Calculated properties

According to r2SCAN, hexagonal Sn3Ti5N [P6_3/mcm] has a mean interband ε2 from 800 to 2500 nm of 30. According to r2SCAN+rVV10, RbFe2Se3 [Cmcm] has a largest spin moment within a sphere of 3.18 μB and a best other order less best altermagnet of -4.4 meV per magnetic atom. At the r2SCAN level, MgPdSn [F-43m] shows an interband ε2 (0.5 eV) of 49, an interband ε2 (0.75 eV) of 32, an interband ε2 (1 eV) of 17, an interband ε2 (1.25 eV) of 7.2, an interband ε2 (1.5 eV) of 4.1 and an interband ε2 (2 eV) of 1.9. At the r2SCAN level, tetragonal AuCu2Ca5 [I4/mcm] shows a mean Bader charge (Ca) of 1.25 e, a mean Bader charge (Cu) of -1.70 e and a mean Bader charge (Au) of -2.78 e. According to r2SCAN, double perovskite CaBa2TeO6 has a field gradient Vzz (Ba) of 0.00 ×10²¹ V/m², a field gradient Vzz (Ca) of 0.00 ×10²¹ V/m², a field gradient Vzz (Te) of 0.00 ×10²¹ V/m², a field gradient Vzz (O) of 9.60 ×10²¹ V/m², a field gradient's asymmetry (O) of 0.00 and a quadrupole coupling size (O) of 5.94 MHz. According to r2SCAN+U, orthorhombic Cu4BrCl5 [Pmmn] has a volume of 21.2 Å³ per atom. According to r2SCAN+U, monoclinic GeVMoO6 [Pc] has a theoretical band gap of 0.82 eV. At the r2SCAN + spin-orbit coupling level, C10H12Cl2O4 [P21/c] shows a valence spin splitting of 0.00 meV, a valence spin splitting coefficient α of 0.00 eV Å, a conduction spin splitting of 0.00 meV and a conduction spin splitting coefficient α of 0.00 eV Å. At the r2SCAN level, Sc3NiCu2Zn3 [P-62m] shows a quadrupole coupling size (Ni) of 1.73 MHz, a highest NQR line (Ni) of 0.866 MHz, a field gradient Vzz (Cu) of 2.33 ×10²¹ V/m², a field gradient's asymmetry (Cu) of 0.00, a quadrupole coupling size (Cu) of 12.4 MHz and a highest NQR line (Cu) of 6.20 MHz. According to r2SCAN, orthorhombic IrNa2H5 [Pnma] has a distance to the next valence band of 0.00 eV. According to r2SCAN, SrTaS3 [Pnma] has a theoretical band gap of 0.00 eV. At the r2SCAN level, tetragonal Al3Pd12Mg [P4/mmm] shows a mean Bader charge (Mg) of 1.62 e, a mean Bader charge (Pd) of -0.57 e and a mean Bader charge (Al) of 1.76 e. According to r2SCAN+U+rVV10, monoclinic CrBrCl [Cm] has a net magnetic moment of 0.00 μB per atom. At the r2SCAN level, rhombohedral Au2AgTa [R3m] shows a resistivity times mean free path along worst axis of 12.8 ×10⁻¹⁶ Ω m². According to HSE06, Li6FeBr6Cl2 [I4/mmm] has a theoretical band gap of 3.86 eV. At the r2SCAN level, Ag3Ga [P-6m2] shows a colour CIELAB (L*) of 93, a colour CIELAB (a*) of 1, a colour CIELAB (b*) of 10 and a colour CIELAB (C*) of 10.